With r2SCAN on r2SCAN+rVV10 geometries, we obtain for a surface Ru atom (bonded to 9 Ru, and to O of the adsorbate; level with the adsorbate-free surface's top heavy atom) beside reacted MeCHO (split into C2H3O (on Ru) and H (on Ru)) on bare Ru(0001) (coverage 0.99 per nm²) (remark: other products may be lower) a ground-state Bader charge of Ru of 0.18 e and a Bader atomic charge q(Ru) in the core-hole final state, hole charge counted of -0.11 e.